Simulation summary

Task: estimate the DFT-LDA result for a neutral Al antisite on the Sb site in Ga3AlAs2Sb2 (space group C2, No. 5) (supercell size: 48 atoms, reference: pure elements) (remark: doubtful: it includes the strain energy of another functional's geometry).
Answer: defect formation energy 1.75 eV

Q: What does r2SCAN meta-GGA give for a neutral Li interstitial in LiVO2 (space group I41/amd, No. 141) (supercell size: 32 atoms, reference: pure elements)?
A: The defect formation energy is 1.15 eV.

Q: What does r2SCAN meta-GGA give for a neutral In-on-Au antisite in AuInO2 (space group R-3m) (28-atom cell, from the pure elements)?
A: The defect formation energy is -1.02 eV.

Task: estimate the r2SCAN meta-GGA result for a neutral Si vacancy (site 8 of 12) in SnGeSi12 (space group R3m, No. 160) (supercell size: 56 atoms, reference: pure elements) (remark: doubtful).
Answer: defect formation energy 3.33 eV

Q: What does rev-vdW-DF2 give for a neutral S interstitial in Hf3S4Se2 (space group P31m, No. 157) (supercell size: 27 atoms, reference: pure elements) (remark: doubtful: it includes the strain energy of another functional's geometry)?
A: The defect formation energy is 1.32 eV.

Q: What does TM give for neutral C at an interstitial site in Mg2YSnN (space group P4/mmm, No. 123) (supercell size: 30 atoms, reference: pure elements) (remark: doubtful: it includes the strain energy of another functional's geometry)?
A: The defect formation energy is 2.35 eV.

Q: What does r2SCAN meta-GGA give for a neutral Ni vacancy (next to 2 Fe, 2 Ge and 8 Ni) in FeNi6Ge (space group P4/mmm, No. 123) (supercell size: 32 atoms, reference: pure elements)?
A: The defect formation energy is 1.47 eV.

Q: What does PET-OMat-S+D3(BJ) (machine-learned potential) give for a neutral S vacancy (site 1 of 3) in a sheet of Bi5SbS3Te6 (30-atom cell, from the pure elements)?
A: The defect formation energy is 1.76 eV.

Q: What does r2SCAN meta-GGA give for a neutral H interstitial in V2TaNb2C5 (space group C2/m) (30-atom cell, from the pure elements)?
A: The defect formation energy is 1.57 eV.

Q: What does HSE06 hybrid DFT give for a neutral O vacancy in La2Sc2In2O (space group I4/mmm) (35-atom cell, from the pure elements) (remark: doubtful: it includes the strain energy of another functional's geometry)?
A: The defect formation energy is 6.28 eV.

Task: estimate the r2SCAN meta-GGA result for a neutral Zn-on-Cd antisite (site 3 of 3) in Cd3Zn3S4Te2 (space group Cm) (36-atom cell, from the pure elements).
Answer: defect formation energy -0.08 eV

Task: estimate the TM result for a neutral O vacancy (site 3 of 3) in BaSn2O3 (space group Pca21) (24-atom cell, from the pure elements) (remark: doubtful: it includes the strain energy of another functional's geometry).
Answer: defect formation energy 4.01 eV

Task: estimate the PET-OMat-S (machine-learned potential) result for a neutral Al vacancy (next to 8 Al and 4 Cu) in TiCuAl6 (space group P4/mmm) (32-atom cell, from the pure elements).
Answer: defect formation energy 0.64 eV

Q: What does r2SCAN meta-GGA give for a neutral Pt antisite on the As site in PtSbAs (space group P213, No. 198) (supercell size: 48 atoms, reference: pure elements)?
A: The defect formation energy is 1.76 eV.

Q: What does MS0 give for a neutral Sc antisite on the Y site in YSc4Ir5 (space group P4/mmm, No. 123) (supercell size: 40 atoms, reference: pure elements) (remark: doubtful: it includes the strain energy of another functional's geometry)?
A: The defect formation energy is -0.54 eV.

Q: What does vdW-DF2 give for a neutral O vacancy in double perovskite Sr2GaTaO6 (space group Fm-3m, No. 225) (supercell size: 40 atoms, reference: pure elements) (remark: doubtful: it includes the strain energy of another functional's geometry)?
A: The defect formation energy is 5.19 eV.